| Formula | Symmetry | Theory | Remark | Mixing energy relative to LiGaO$_{2}$ and LiAlO$_{2}$ in the R-3m structure [meV per atom] |
|---|---|---|---|---|
| Ga$_{2}$AlLi$_{3}$O$_{6}$ | C2/m | GGA-PBE | doubtful: it includes the strain energy of another functional's geometry | 8.522 |